| formula | space group | method | remark | result |
|---|---|---|---|---|
| Y3Mg3Pd2Pt | P-62m | r²SCAN | - | field gradient Vzz (Pd) 5.54 ×10²¹ V/m²; field gradient's asymmetry (Pd) 0.00; quadrupole coupling size (Pd) 88.4 MHz; highest NQR line (Pd) 26.5 MHz |
| K2H2Po | C2/c | r2SCAN shifted to the HSE06 gap + spin-orbit coupling | - | onset of direct absorption at 1 per μm 3.11 eV; computed onset above band gap 0.02 eV; onset of direct absorption at 10 per μm 3.22 eV; direct absorption at 589 nm 0.00 per μm; efficiency of an ideal solar cell 0.5 μm thick by direct absorption 3.3 % |
| RbGeI3 | Pm-3m | r2SCAN+rVV10 | - | band centre from the valence band top (filled shells, I 5p) -2.79 eV |
| FeRh3 | I4/mmm | r²SCAN | - | nearest neighbours (Fe–Rh) 2.66 Å; nearest neighbours (Rh–Rh) 2.67 Å |
| Y3Rh2PdSn3 | P-62m | r²SCAN | - | mean Bader basin volume (Y) 15.2 Å³; mean Bader basin volume (Rh) 25.3 Å³; mean Bader basin volume (Pd) 21.2 Å³; mean Bader basin volume (Sn) 24.3 Å³ |
| Cs2LiAcBr6 | P2_1/c | r2SCAN+rVV10 | - | energy above hull 42 meV/atom; cohesive energy 3.70 eV/atom; density 4.46 g/cm³; formation energy with spin-orbit coupling -2.106 eV/atom |
| Sc2Rh5Sb | Pbam | r²SCAN | - | electrons per atom (filled shells, Sc 3d) 1.8; band centre from the Fermi level (filled shells, Sc 3d) -2.49 eV; electrons per atom (filled shells, Rh 4d) 8.4; band centre from the Fermi level (filled shells, Rh 4d) -2.41 eV; electrons per atom (filled shells, Sb 5s) 1.4; band centre from the Fermi level (filled shells, Sb 5s) -10.78 eV |
| MgPd2CuH | P4/mmm | r²SCAN | - | interband ε2 (0.5 eV) 7.9; interband ε2 (0.75 eV) 14; interband ε2 (1 eV) 37; interband ε2 (1.25 eV) 59; interband ε2 (1.5 eV) 34; interband ε2 (2 eV) 22 |
| YNi2Pt3 | P6/mmm | r²SCAN | - | bulk modulus 196 GPa |
| Sc6AgC4 | Cmcm | r²SCAN | - | mean Bader charge (Sc) 1.66 e; mean Bader charge (Ag) -1.34 e; mean Bader charge (C) -2.16 e |
| BaMgZn2Al2 | P-3m1 | r²SCAN | - | mean Bader charge (Ba) 1.15 e; mean Bader charge (Mg) 1.55 e; mean Bader charge (Zn) -1.40 e; mean Bader charge (Al) 0.05 e |
| BaRh6Bi4 | P-6m2 | r²SCAN | - | states at the Fermi level per eV per atom of its element (Ba 5d) 0.26; states at the Fermi level per eV per atom of its element (Rh 4d) 0.64; states at the Fermi level per eV per atom of its element (Bi 6s) 0.021; states at the Fermi level per eV per atom of its element (Bi 6p) 0.28 |
| SmNiGa | Pnma | r²SCAN | 4f levels left out | computed band gap 0.00 eV |
| LaCr(PO4)2 | P-3 | r2SCAN+U | - | volume 11.9 Å³/atom |
| Ba2Pd3AgSb4 | P-4m2 | r2SCAN+rVV10 | - | plasma frequency 3.99 eV; rms Fermi velocity 5.88 ×10⁵ m/s; resistivity times mean free path 19.3 ×10⁻¹⁶ Ω m²; lowest plasma frequency 3.10 eV; highest plasma frequency 4.36 eV; resistivity times mean free path along best axis 16.2 ×10⁻¹⁶ Ω m² |
| Ru | R-3m | r²SCAN | - | permittivity at 633 nm (ε1) -7.1; permittivity at 633 nm (ε2) 60 |
| ordered MnI1.5Cl0.5 | C2/m | r2SCAN+U+rVV10 | - | energy above hull 21 meV/atom; density 4.50 g/cm³; formation energy with spin-orbit coupling -1.010 eV/atom |
| RbCuAm2S4 | Cmcm | HSE | - | computed least direct gap 0.67 eV |
| Ba2Cu3F10 | C2/m | r²SCAN | - | electron mass (along b) 18 m_e |
| RbTl2CdF5 | Immm | r²SCAN | - | electron mass (along c) 0.51 m_e; electron mass (along a) 0.60 m_e; electron mass (along b) 0.91 m_e |
| Sr2Ag3ZnSn4 | P-4m2 | r²SCAN | - | nearest neighbours (Ag–Sn) 2.71 Å; nearest neighbours (Zn–Sn) 2.77 Å; nearest neighbours (Sr–Sn) 3.51 Å |
| Li5YO4 | P2/m | r²SCAN | - | electron density of states mass 1.4 m_e; effective density of conduction states at 300 K 4e+19 per cm³; distance to the next conduction band 1.00 eV; hole mass 1.7 m_e; hole density of states mass 4.1 m_e; effective density of valence states at 300 K 2.1e+20 per cm³ |
| Cu2MnSe4 | Imma | r²SCAN | - | magnetisation 0.23 T; spin polarisation at Fermi level 30 % |
| Zr2VMn3 | P6_3/mmc | r²SCAN | - | electrons per atom (filled shells, Zr 4d) 3.2; band centre from the Fermi level (filled shells, Zr 4d) -1.84 eV; electrons per atom (filled shells, V 3d) 3.9; band centre from the Fermi level (filled shells, V 3d) -1.81 eV; electrons per atom (filled shells, Mn 3d) 5.7; band centre from the Fermi level (filled shells, Mn 3d) -2.34 eV |